Calculations on Li3Er2ScSe6 (space group C2/m) with r2SCAN shifted to the HSE06 gap (remark: 4f levels left out) yield a computed onset above band gap of 0.90 eV, an onset of direct absorption at 10 per μm of 3.34 eV, a direct absorption at 589 nm of 0.00 per μm and an efficiency of an ideal solar cell 0.5 μm thick by direct absorption of 2.1 %. With r2SCAN, we obtain for ScNbFe2 (space group P4/mmm) a unscreened plasma energy of free electrons of 3.56 eV, a least unscreened plasma energy over polarisations of 2.65 eV, a lowest plasmon of 13.59 eV, a sunlight absorbed by an opaque piece of 42 %, a daylight through a 10 nm film of 19 % and a width of hyperbolic range of 0.00 eV. With r2SCAN, we obtain for AuAgBa₂ (space group No. 11) a states at the Fermi level of 0.63 per eV per atom. Calculations on Bi₃O₇P (space group No. 12) with r2SCAN yield a volume of 15 Å³ per atom. Calculations on Cs2DyCl5 (space group Pnma) with r2SCAN+rVV10 yield an electrons per atom (filled shells, Cs 5p) of 6.0, a band centre from the valence band top (filled shells, Cs 5p) of -5.83 eV, an electrons per atom (filled shells, Dy 5d) of 1.7, an electrons per atom (filled shells, Cl 3p) of 5.6 and a band centre from the valence band top (filled shells, Cl 3p) of -1.01 eV. With r2SCAN+rVV10, we obtain for YbNaCs₂I₆ (space group No. 225) a formation energy of -1.6 eV per atom. Calculations on TaScB₄ (space group No. 191) with r2SCAN yield a shear modulus of 250 GPa, a Young's modulus of 564 GPa, a Poisson ratio of 0.13, a density of 7.89 g/cm³, a hydrostatic bulk modulus of 250 GPa and a universal anisotropy index of 0.17. Calculations on GaAu₇Ca₂ (space group No. 115) with r2SCAN yield a plasma frequency of 4.50 eV, a rms Fermi velocity of 7.63 ×10⁵ m/s, a resistivity times mean free path of 19.4 ×10⁻¹⁶ Ω m², a lowest plasma frequency of 4.41 eV, a highest plasma frequency of 4.68 eV and a resistivity times mean free path along best axis of 17.6 ×10⁻¹⁶ Ω m². Calculations on BiBaO₃ (space group No. 146) with r2SCAN yield an electrons per atom (filled shells, O 2p) of 5.1 and a band centre from the valence band top (filled shells, O 2p) of -2.22 eV. Calculations on IrCu₆O₈Br (space group No. 225) with r2SCAN yield an elastic constant (C11) of 249 GPa, an elastic constant (C12) of 138 GPa and an elastic constant (C44) of 71.9 GPa. Calculations on Rh₆Nb₃Zr (space group No. 11) with r2SCAN yield a states at the Fermi level per eV per atom of its element (Zr 4d) of 0.43, a states at the Fermi level per eV per atom of its element (Nb 4d) of 0.83 and a states at the Fermi level per eV per atom of its element (Rh 4d) of 0.50. Calculations on GaPt₆Si (space group No. 121) with r2SCAN yield a field gradient Vzz (Ga) of -5.44 ×10²¹ V/m², a field gradient's asymmetry (Ga) of 0.00, a quadrupole coupling size (Ga) of 22.5 MHz, a highest NQR line (Ga) of 11.2 MHz, a field gradient Vzz (Si) of -3.36 ×10²¹ V/m² and a field gradient's asymmetry (Si) of 0.00.